First-principles data

With MGGAC, we obtain for W5Ti7 in Cmmm, #65 a density of states within about 0.4 eV of the Fermi level of 1.283 states/eV per atom. Calculations on MoNbSe4 in P-3m1, #164 (+1.5% [11-20] uniaxial strain, lateral dimensions fixed) with rev-vdW-DF2 yield a density of states within about 0.4 eV of the Fermi level of 0.413 states/eV per atom, an energy relative to the unstrained cell of 2.075 meV/atom and a uniaxial stress, positive in tension of 2.241 GPa. Calculations on VCu3Se4 in Imm2, #44 with vdW-DF-cx yield a density of states within about 0.4 eV of the Fermi level of 0.425 states/eV per atom. Calculations on Pd2AuMg in P42/mmc (+1% uniaxial strain along [110]) with rev-vdW-DF2 yield a density of states within about 0.4 eV of the Fermi level of 0.310 states/eV per atom. With OFR2, we obtain for Ga2Ca5P4 in Cmce, #64 a density of states within about 0.4 eV of the Fermi level of 0.197 states/eV per atom. Calculations on PbGe11 in C222, #21 with DFT (PBEsol) yield a density of states within about 0.4 eV of the Fermi level of 0.066 states/eV per atom. Calculations on Pd5MnAs in P4/mmm, #123 with DFT (PBEsol) (remark: not the ground state) yield a density of states within about 0.4 eV of the Fermi level of 0.411 states/eV per atom and a largest spin moment on one atom of 3.964 μB. Calculations on ordered Al0.625Ga0.375P0.5As0.5 in P1, #1 (-3% axial strain in the [100] direction) with mBEEF yield a density of states within about 0.4 eV of the Fermi level of 0.243 states/eV per atom. Calculations on SnGa3Pd2Sc6 in I4mm, #107 with HSE06 hybrid DFT yield a density of states within about 0.4 eV of the Fermi level of 0.469 states/eV per atom. Calculations on Au2Cr in I4/mmm, #139 with HSE06 hybrid DFT yield a density of states within about 0.4 eV of the Fermi level of 0.269 states/eV per atom and a largest spin moment on one atom of 3.924 μB. With DFT (PBEsol), we obtain for Ag6Ti2HfMg3 in Cmmm, #65 (-1% axial strain in the [100] direction) a density of states within about 0.4 eV of the Fermi level of 0.726 states/eV per atom, a spin polarisation near the Fermi level of 3.69 %, a largest spin moment on one atom of 0.713 μB, an energy relative to the unstrained cell of 0.444 meV/atom and a uniaxial stress, positive in tension of -0.623 GPa. Calculations on Ta6ZrC7 in C2/m, #12 (+3% (001) biaxial strain) with WC yield a density of states within about 0.4 eV of the Fermi level of 0.317 states/eV per atom. With DFT (PBEsol), we obtain for Fe3Ta2Zr in P4/mmm, #123 (AFM, alternating (110) planes) a density of states within about 0.4 eV of the Fermi level of 0.986 states/eV per atom, a largest spin moment on one atom of 0.758 μB and an energy relative to the ferromagnetic start of 30.79 meV per Fe atom. With r2SCAN+D3(BJ), we obtain for ReNb2TaS8 in P-6m2, #187 a density of states within about 0.4 eV of the Fermi level of 0.610 states/eV per atom. Calculations on Ni4YB in P6/mmm, #191 with DFT-LDA yield a density of states within about 0.4 eV of the Fermi level of 0.589 states/eV per atom. With DFT (PBEsol), we obtain for Ga3Cu12Ir in P4/mmm, #123 (lattice parameters set to IrNi12Ga3 values) a density of states within about 0.4 eV of the Fermi level of 0.311 states/eV per atom. Calculations on Sn3Zn3Se4Te2 in C2/m, #12 with PBEsol+D3(BJ) yield a density of states within about 0.4 eV of the Fermi level of 0.249 states/eV per atom. Calculations on Ni2SiSe4 in Fd-3m, #227 with r2SCAN meta-GGA yield a density of states within about 0.4 eV of the Fermi level of 0.635 states/eV per atom, a shear modulus (Hill average) of 23.43 GPa, a Young's modulus (Hill average) of 64.67 GPa, an elastic constant C11 of 100.9 GPa, an elastic constant C12 of 84.10 GPa and an elastic constant C44 of 45.13 GPa. With HSE06 hybrid DFT, we obtain for Ti2VSi3C6 in P3m1, #156 a density of states within about 0.4 eV of the Fermi level of 0.179 states/eV per atom. Calculations on PbCoGdSi2 in C2, #5 with DFT (PBEsol) yield a density of states within about 0.4 eV of the Fermi level of 0.589 states/eV per atom, a spin polarisation near the Fermi level of -33.57 %, a largest spin moment on one atom of 6.923 μB and an energy relative to the I4mm order of 5.044 meV/atom. With WC, we obtain for ordered Ta0.25Nb0.75PtSi in Pm, #6 a density of states within about 0.4 eV of the Fermi level of 0.560 states/eV per atom. With LAK, we obtain for HgNa in Pm-3m, #221 (at a pressure of 4 GPa) a density of states within about 0.4 eV of the Fermi level of 0.367 states/eV per atom. Calculations on PtFe15 in Pm-3m with OFR2 yield a density of states within about 0.4 eV of the Fermi level of 0.817 states/eV per atom, a spin polarisation near the Fermi level of 12.62 % and a largest spin moment on one atom of 2.503 μB. With MS-B86bl, we obtain for BAl6As6Sb in R3m, #160 (lattice parameters set to BAl6P6Sb values) a density of states within about 0.4 eV of the Fermi level of 0.061 states/eV per atom. With r2SCAN meta-GGA, we obtain for Ni5Si2 in C2/c a density of states within about 0.4 eV of the Fermi level of 0.564 states/eV per atom. With DFT-LDA, we obtain for Co2ZrSiGe in I4mm, #107 a density of states within about 0.4 eV of the Fermi level of 0.670 states/eV per atom. With DFT (PBEsol), we obtain for Ni12Pd3Mn in P4/mmm, #123 a density of states within about 0.4 eV of the Fermi level of 1.425 states/eV per atom, a spin polarisation near the Fermi level of -44.99 %, a shear modulus (Hill average) of 94.03 GPa, a Young's modulus (Hill average) of 245.3 GPa, an elastic constant C11 of 286.4 GPa and an elastic constant C12 of 178.7 GPa. With r2SCAN meta-GGA, we obtain for TiMo5Nb6 in Immm, #71 a density of states within about 0.4 eV of the Fermi level of 0.865 states/eV per atom. With r2SCAN+rVV10, we obtain for Sn3TiS7Te in P3m1, #156 a density of states within about 0.4 eV of the Fermi level of 0.267 states/eV per atom. With optB88-vdW, we obtain for Hf4CoP in P4/mcc a density of states within about 0.4 eV of the Fermi level of 0.903 states/eV per atom. Calculations on ZrMoSi2C4 in P3m1 (P3m1 order with 10% unlike pairs) with mBEEF (remark: doubtful: the average over energy may be far from the value at the Fermi level itself, and can even change the other way) yield a density of states within about 0.4 eV of the Fermi level of 0.264 states/eV per atom. Calculations on Zr2NbReS8 in Imm2 (+1.5% uniaxial strain along [001]) with vdW-DF2 yield a density of states within about 0.4 eV of the Fermi level of 0.320 states/eV per atom.